| Crystal | System | Method | Remark | Common logarithm of the barrier-crossing frequency per free site, in s⁻¹, from the gas at 1 Torr and 200 °C | Common logarithm of the barrier-crossing frequency per free site, in s⁻¹, from the gas at 1 Torr and 300 °C | Common logarithm of the barrier-crossing frequency per free site, in s⁻¹, from the gas at 1 Torr and 400 °C |
|---|---|---|---|---|---|---|
| α-cristobalite SiO2(101) with 4.9 single Si-OH groups per nm² | reaction O-Ti(C5H5)(NMe2)2* + O3 → O-Ti(NMe2)2(C5H5O3)* (oxidant's insertion; following O-H* + TiCp(NMe2)3 → O-Ti(C5H5)(NMe2)2* + HNMe2; the grafted Ti is bonded to one O of the surface), A = 1.63 nm² per surface cell | transition-state theory on RPBE//r2SCAN+rVV10 | not checked against measurements; a higher saddle may lie on the way; one determinant describes ozone poorly | -2.9 | -2.1 | -1.6 |